First-principles data

When the BaPr2MnS5(001) surface (space group I4/mcm) (terminated by half a layer of S, with Pr2S beneath, from the bulk band edges) is calculated with HSE (remark: 4f levels left out), the ionisation energy is 6.6 eV.

When the ScSbSe3(001) surface (space group P21/m) (Se-terminated, with Se and Sb beneath, from the bulk band edges) is calculated with HSE, the ionisation energy is 5.5 eV.

We ran r²SCAN on the Ti3TaO8(111) surface (space group P2) (O-terminated, with O and O beneath, from the bulk band edges) and found that its ionisation energy is 4.5 eV.

When the ordered Hg0.5Zn0.5Te(100) surface (space group Pmc21) (ZnTe-terminated, with HgTe beneath, from the bulk band edges) is calculated with HSE, the ionisation energy is 5.3 eV.